With PBEsol+D3, we obtain for CsKSeS [P3m1, #156] a calculated minimum vertical band gap of 1.212 eV.
With hybrid DFT (HSE06), we obtain for Zn3SSeTe [Cm] (+2.25% shear strain between [001] and [010]) a calculated minimum vertical band gap of 2.119 eV.
With hybrid DFT (HSE06), we obtain for Rb2BaThSe4 [P2/m, #10] a calculated minimum vertical band gap of 2.769 eV.
With GW (G0W0@PBEsol), we obtain for Sc5YO9 [P3m1] a calculated minimum vertical band gap of 5.646 eV.
Calculations on SrSiO3 [Pm-3m, #221] (P = 10 GPa) with PBEsol+D3 yield a calculated minimum vertical band gap of 4.198 eV.
With hybrid DFT (HSE06), we obtain for MgHgZn2S4 [P-4m2, #115] a calculated minimum vertical band gap of 2.360 eV.
Calculations on Cu2GaBTe4 [I-4, #82] (+0.5% uniaxial deformation along [100]) with hybrid DFT (HSE06) yield a calculated minimum vertical band gap of 1.840 eV.
Calculations on Fr6Se2IBr [P-6m2, #187] (biaxial ε∥ = +2%, (0001) plane) with TASK yield a calculated minimum vertical band gap of 3.651 eV.
Calculations on LiTaIrGa [F-43m] with hybrid DFT (HSE06) yield a calculated minimum vertical band gap of 2.106 eV and a hole conductivity effective mass (directional harmonic mean) of 0.327 mₑ.
Calculations on LaYO3 [P-3m1, #164] with hybrid DFT (HSE06) yield a calculated minimum vertical band gap of 5.525 eV.
With DFT (PBEsol), we obtain for Cd2Be2S3Se [R3m] a calculated minimum vertical band gap of 1.595 eV.
Calculations on InAl2N3 [P-3m1, #164] (P = 3 GPa) with LAK yield a calculated minimum vertical band gap of 3.925 eV.
With AK13, we obtain for MgCdSe2 [I-42d, #122] a calculated minimum vertical band gap of 3.341 eV.
Calculations on Pb2MgSnTe4 [R3m, #160] with DFT (r2SCAN) yield a calculated minimum vertical band gap of 0.877 eV.
With hybrid DFT (HSE06), we obtain for Ba2AuBi [Fm-3m, #225] a calculated minimum vertical band gap of 1.186 eV.
Calculations on scheelite ZrGeO4 with hybrid DFT (HSE06) yield a calculated minimum vertical band gap of 5.973 eV.